Computed values

ωB97M-V/C-PCM//B3LYP-D4 predicts that the aqueous cleavage of the Si-O bond of Si(OH)3-OSi(OH)3 (a cluster model of SiO2) by water (helped by HF) (3 further explicit waters, etchant at 1 mol/L, associative path) (remark: this method missed its lab check) has a Gibbs energy of activation at 25 °C taken as the largest increase from the reactants or any preceding minimum of 98.0 kJ mol⁻¹ and a lg(k/s⁻¹) per bond from Eyring theory at 25 °C and c(etchant) = 1 mol/L of -4.4.
r²SCAN-D4/SMD//B3LYP-D4 predicts that the aqueous cleavage of the Si-O bond of Si(NHSiH3)2(OH)-OSiH3 (a cluster model of silicon oxynitride) by HF (3 further explicit waters, etchant at 1 mol/L, an alternative to the lowest path found, associative path) (remark: this method missed its lab check) has a Gibbs energy of activation at 25 °C taken as the largest increase from the reactants or any preceding minimum of 50.4 kJ mol⁻¹.
r²SCAN-D4/SMD//B3LYP-D4 gives the aqueous cleavage of the Ge-Si bond of Ge(SiH3)(OH)2-SiH3 (a cluster model of SiGe) by water (helped by HF) (3 further explicit waters, etchant at 1 mol/L, an alternative to the lowest path found, direct path with no adduct) (remark: this method missed its lab check; ωB97M-V's barriers for Ge and SiGe are far above those from measured etch rates) a Gibbs energy of activation at 25 °C taken as the largest increase from the reactants or any preceding minimum of 155.0 kJ mol⁻¹.
r²SCAN-D4/SMD//B3LYP-D4 gives the aqueous oxidation of the Ge-Si bond of GeH2(SiH3)-SiH3 (a cluster model of SiGe) by H2O2 with H3O⁺ (3 further explicit waters, etchant at 1 mol/L, its parts already together, one-step oxidation) (remark: this method missed its lab check; ωB97M-V's barriers for Ge and SiGe are far above those from measured etch rates) a Gibbs energy of activation at 25 °C taken as the largest increase from the reactants or any preceding minimum of 84.1 kJ mol⁻¹ and a log10 k (Eyring, per bond, k in s⁻¹, 25 °C, 1 M preassociated etchant) of -1.9.
LC-ωPBE-D3(BJ)/SMD//B3LYP-D4 gives the wet-etch step in which aqueous HF2⁻ and NH4⁺ together break the Si-O bond of the SiO2 model Si(OSiH3)2F-OSiH3 (with 3 extra water molecules treated explicitly, 1 mol L⁻¹ preassembled etchant, via an associative pathway) (remark: this method missed its lab check) a Gibbs energy of activation at 25 °C taken as the largest increase from the reactants or any preceding minimum of 58.7 kJ mol⁻¹ and a log10 k (Eyring, per bond, k in s⁻¹, 25 °C, 1 M preassociated etchant) of 2.5.
r²SCAN-D4/SMD//B3LYP-D4 gives HF-induced Ge-Ge bond breaking in GeH(GeH3)F-GeH3 (a germanium cluster model) in water (3 additional explicit water molecules, 1 M etchant, direct pathway without an adduct, not the lowest path found) (remark: this method missed its lab check; ωB97M-V's barriers for Ge and SiGe are far above those from measured etch rates) a Gibbs energy of activation at 25 °C taken as the largest increase from the reactants or any preceding minimum of 141.2 kJ mol⁻¹.
ωB97M-V/SMD//B3LYP-D4 gives Si–O bond cleavage in Si(OSiH3)3-OH (SiO2 cluster model) by HF with HCl in aqueous solution (with 3 extra water molecules treated explicitly, 1 mol L⁻¹ preassembled etchant, via an associative pathway) (remark: this method missed its lab check) a Gibbs energy of activation at 25 °C taken as the largest increase from the reactants or any preceding minimum of 63.4 kJ mol⁻¹ and a log10 k (Eyring, per bond, k in s⁻¹, 25 °C, 1 M preassociated etchant) of 1.7.
ωB97M-V/C-PCM//B3LYP-D4 predicts that the wet-etch step in which aqueous HF2⁻ and NH4⁺ together break the Ti-O bond of the TiO2 model Ti(OH)3-OTi(OH)3 (via initial addition of the incoming ligand to the metal, 1 M etchant as a preformed complex, 3 added explicit waters) (remark: this method missed its lab check; the metal has fewer neighbors than in many solids, so may react far more easily than its film; the metal may hold too few waters; ωB97M-V's barriers on metals are below measured ones; forms with a further bridge, which can be much lower, were left out) has a Gibbs energy of activation at 25 °C taken as the largest increase from the reactants or any preceding minimum of 43.8 kJ mol⁻¹ and a log10 k (Eyring, per bond, k in s⁻¹, 25 °C, 1 M preassociated etchant) of 5.1.
r²SCAN-D4/SMD//B3LYP-D4 gives the aqueous cleavage of the As-O bond of As(OH)2-OAs(OH)2 (a cluster model of the native oxide of a III-V compound of As) by HF (microsolvated by 3 additional H2O, c(etchant) = 1 mol/L, direct path without an adduct) (remark: this method missed its lab check) a Gibbs energy of activation at 25 °C taken as the largest increase from the reactants or any preceding minimum of 59.7 kJ mol⁻¹ and a lg(k/s⁻¹) per bond from Eyring theory at 25 °C and c(etchant) = 1 mol/L of 2.3.
PBE0-D3(BJ)/SMD//B3LYP-D4 predicts that HF-induced Si–Si bond scission in the silicon model cluster Si(OH)3–SiH3 in the aqueous phase (no further explicit waters, etchant at 1 mol/L, an alternative to the lowest path found, dissociative path) (remark: this method missed its lab check) has a Gibbs energy of activation at 25 °C taken as the largest increase from the reactants or any preceding minimum of 172.3 kJ mol⁻¹.
ωB97M-V/SMD//B3LYP-D4 predicts that the aqueous cleavage of the Si-N bond of Si(NH2)3-NHSiH3 (a cluster model of silicon nitride) by HCl (3 further explicit waters, etchant at 1 mol/L, its parts already together, associative path) (remark: this method missed its lab check; probably overstates the barrier, as another protonated group would leave first; ωB97M-V's Si-N barriers are far below those from measured etch rates) has a Δ‡G at 25 °C (greatest increase from the reactants or any preceding local minimum, counting those off the path) of 135.9 kJ mol⁻¹ and a log10 k (Eyring, per bond, k in s⁻¹, 25 °C, 1 M preassociated etchant) of -11.0.
PBE0-D3(BJ)/SMD//B3LYP-D4 predicts that the aqueous cleavage of the As-O bond of As(OH)2-OAs(OH)2 (a cluster model of the native oxide of a III-V compound of As) by OH⁻ (3 further explicit waters, etchant at 1 mol/L, a second alternative to the lowest path found, dissociative path) (remark: this method missed its lab check; rough, as a constrained structure stands in for a saddle) has a Gibbs energy of activation at 25 °C taken as the largest increase from the reactants or any preceding minimum of 61.4 kJ mol⁻¹.